Calculated properties

According to r2SCAN+rVV10, the (010) surface of Ag₂ZnSnTe₂S₂ [No. 42] (top layer ZnSnS₂, then Te and, on the other side, top layer Te, then 2 Ag) has an average surface formation energy of 0.39 J/m^2 and a directionally averaged mean tensile surface stress f of 1.2 N/m. According to DFT-r2SCAN, the (001) surface of La₂CuS₄ [No. 14] (top layer S, then Cu and, on the other side, top layer S, then S and La) has an average surface formation energy of 0.66 J/m^2 and a directionally averaged mean tensile surface stress f of 0.5 N/m. At the DFT-r2SCAN level, the (111) surface of MgCu₄In [No. 216] (top layer In, then Cu and, on the other side, top layer 3 Cu, then Mg) shows an average surface formation energy of 1.37 J/m^2 and a directionally averaged mean tensile surface stress f of 0.3 N/m. According to DFT-r2SCAN, the (100) surface of Sr₆Y₂Al₄O₁₅ [No. 5] (top layer Sr, then O and, on the other side, top layer O, then SrYO and Al) has an average surface formation energy of 1.15 J/m^2 and a directionally averaged mean tensile surface stress f of 0.5 N/m. At the DFT-r2SCAN level, the (112̄0) surface of Y₃Ni₂In₃ [No. 189] (top layer 2 Y, then In and, on the other side, top layer Y, then 2 Ni) shows an average surface formation energy of 1.27 J/m^2 and a directionally averaged mean tensile surface stress f of 0.8 N/m. At the DFT-r2SCAN level, the (110) surface of β-PaH3 [Pm-3n] (ending in 2 H over Pa and, on the other side, ending in H over Pa) shows an average surface formation energy of 1.17 J/m^2 and a directionally averaged mean tensile surface stress f of 0.9 N/m. According to DFT-r2SCAN, the (210) surface of Ti₄C₃N [No. 221] (top layer Ti₂CN, then Ti₂C₂ and, on the other side, top layer Ti₂C₂, then Ti₂CN) has an average surface formation energy of 2.64 J/m^2 and a directionally averaged mean tensile surface stress f of 0.7 N/m. At the r2SCAN+rVV10 level, the (010) surface of Sc₃ZrSb₄ [No. 65] (top layer ScZrSb₂, then Sc₂Sb₂ and, on the other side, top layer Sc₂Sb₂, then ScZrSb₂) shows an average surface formation energy of 0.76 J/m^2 and a directionally averaged mean tensile surface stress f of 1.5 N/m. According to DFT-r2SCAN, the (001) surface of LaMgPdGe₂ [No. 119] (top layer MgPd, then Ge and, on the other side, top layer Ge, then La) has an average surface formation energy of 1.28 J/m^2 and a directionally averaged mean tensile surface stress f of 1.5 N/m. At the DFT-r2SCAN level, the (100) surface of Ca6TaO8 [Fm-3m] (ending in Ca2TaO4 over O and, on the other side, ending in O over Ca4O2) shows an average surface formation energy of 0.66 J/m^2 and a directionally averaged mean tensile surface stress f of 1.8 N/m. At the DFT-r2SCAN level, the (001) surface of FeNiAl₂ [No. 123] (top layer FeNi, then 2 Al and, on the other side, top layer 2 Al, then FeNi) shows an average surface formation energy of 2.53 J/m^2 and a directionally averaged mean tensile surface stress f of 2.2 N/m. At the DFT-r2SCAN level, the (100) surface of DyCr₆Ge₆ [No. 38] (top layer 2 Ge, then Ge and, on the other side, top layer Ge, then 3 Cr) shows an average surface formation energy of 1.37 J/m^2 and a directionally averaged mean tensile surface stress f of 1.5 N/m. According to DFT-r2SCAN, the (112̄0) surface of Ti₃Fe₂Ga₃ [No. 189] (top layer 2 Ti, then Ga and, on the other side, top layer Ti, then 2 Fe) has an average surface formation energy of 1.74 J/m^2 and a directionally averaged mean tensile surface stress f of 1.2 N/m. According to DFT-r2SCAN, the (101̄1) surface of Sr₂LaMg₉ [No. 166] (top layer Mg, then 2 Mg, Mg and 2 Mg and, on the other side, top layer Sr, then Mg) has an average surface formation energy of 0.75 J/m^2 and a directionally averaged mean tensile surface stress f of 0.3 N/m. According to DFT-r2SCAN, the (001) surface of β-PdZn [No. 123] (top layer Pd, then Zn and, on the other side, top layer Zn, then Pd) has an average surface formation energy of 1.77 J/m^2 and a directionally averaged mean tensile surface stress f of 1.3 N/m. According to DFT-r2SCAN, the (100) surface of monoclinic FeGe (top layer Ge, then 2 Fe and, on the other side, top layer Ge, then Fe) has an average surface formation energy of 1.22 J/m^2 and a directionally averaged mean tensile surface stress f of 0.5 N/m. At the DFT-r2SCAN level, the (110) surface of CuCr2S4 [Fd-3m] (ending in S over Cr and, on the other side, ending in CuCrS2 over S) shows an average surface formation energy of 0.99 J/m^2 and a directionally averaged mean tensile surface stress f of 0.6 N/m. According to r2SCAN+rVV10, the (001) surface of ZnSnBi2 [I-42d] (ending in Zn (out of ZnSn) over 2 Bi and, on the other side, ending in Sn (out of ZnSn) over 2 Bi) has an average surface formation energy of 0.66 J/m^2 and a directionally averaged mean tensile surface stress f of 0.8 N/m. According to DFT-r2SCAN, the (100) surface of Mn₃InC [No. 221] (top layer Mn₂C, then MnIn and, on the other side, top layer MnIn, then Mn₂C) has an average surface formation energy of 1.39 J/m^2 and a directionally averaged mean tensile surface stress f of 2.3 N/m. At the DFT-r2SCAN level, the (331) surface of TaRhSn [F-43m] (ending in Sn over Rh and, on the other side, ending in Ta over Rh) shows an average surface formation energy of 2.30 J/m^2 and a directionally averaged mean tensile surface stress f of 1.5 N/m. According to DFT-r2SCAN, the (001) surface of ErB₂C₂ [No. 127] (top layer Er, then B₂C₂ and, on the other side, top layer B₂C₂, then Er) has an average surface formation energy of 1.86 J/m^2 and a directionally averaged mean tensile surface stress f of 1.6 N/m. According to DFT-r2SCAN, the (101) surface of FeCoSn₄ [No. 97] (top layer Sn, then Co and, on the other side, top layer Sn, then Fe) has an average surface formation energy of 0.64 J/m^2 and a directionally averaged mean tensile surface stress f of 1.4 N/m. At the DFT-r2SCAN level, the (101̄1) surface of MnFeGe [No. 164] (top layer Mn, then Ge and, on the other side, top layer Ge, then Fe) shows an average surface formation energy of 1.59 J/m^2 and a directionally averaged mean tensile surface stress f of 1.3 N/m. At the DFT-r2SCAN level, the (101) surface of LuPd2Si2 [I4/mmm] (ending in Lu over Pd and, on the other side, ending in Pd over Si) shows an average surface formation energy of 1.65 J/m^2 and a directionally averaged mean tensile surface stress f of 0.6 N/m. According to DFT-r2SCAN, the (112̄0) surface of Mg₁₃Ir₃ [No. 167] (top layer 2 Mg, then Ir, 2 Mg and Mg and, on the other side, top layer 4 Mg, then 2 Mg) has an average surface formation energy of 1.06 J/m^2 and a directionally averaged mean tensile surface stress f of 1.3 N/m. According to DFT-r2SCAN, the (001) surface of YRhGe₂ [No. 71] (top layer 2 Y, then 2 Ge and, on the other side, top layer 2 Ge, then 2 Rh) has an average surface formation energy of 1.37 J/m^2 and a directionally averaged mean tensile surface stress f of 0.2 N/m. According to DFT-r2SCAN, the (10-10) surface of Mg4CdS5 [P3m1] (ending in Mg5S5 over Mg3Cd2S5 and, on the other side, ending in Mg3Cd2S5 over Mg5S5) has an average surface formation energy of 0.59 J/m^2, an E − E_VBM of occupied surface states of 0.22 eV and a directionally averaged mean tensile surface stress f of -0.2 N/m. According to DFT-r2SCAN, the (001) surface of Cu10Hg3Zn2Sn5S20 [C2] (ending in half a plane of Hg over S, Cu, S, Sn and S and, on the other side, ending in half a plane of Hg over S, Cu, S, Sn, S, Cu, S, Hg, S, Cu, S, Sn and S) has an average surface formation energy of 0.44 J/m^2 and a directionally averaged mean tensile surface stress f of 0.0 N/m. At the r2SCAN+U level, the (100) surface of NbVO₄ [No. 109] (top layer O, then NbVO₂) shows an average surface formation energy of 0.91 J/m^2, an E − E_VBM of occupied surface states of 0.46 eV, a lowest empty surface level below the bottom of the conduction band of 0.10 eV and a directionally averaged mean tensile surface stress f of 1.1 N/m. At the DFT-r2SCAN level, the (101) surface of Sc₂Mg₂CuAgAu₂ [No. 115] (top layer CuAg, then 2 Sc and, on the other side, top layer 2 Mg, then 2 Au) shows an average surface formation energy of 1.25 J/m^2 and a directionally averaged mean tensile surface stress f of 0.6 N/m. According to DFT-r2SCAN, the (010) surface of CaGeO₃ perovskite [No. 62] (top layer CaO, then O and, on the other side, top layer O, then Ge) has an average surface formation energy of 1.34 J/m^2, an E − E_VBM of occupied surface states of 0.14 eV and a directionally averaged mean tensile surface stress f of 0.0 N/m. According to DFT-r2SCAN, the (100) surface of Ta₂V₂C₃ [No. 12] (top layer C, then Ta and, on the other side, top layer Ta, then V) has an average surface formation energy of 3.43 J/m^2 and a directionally averaged mean tensile surface stress f of 1.0 N/m.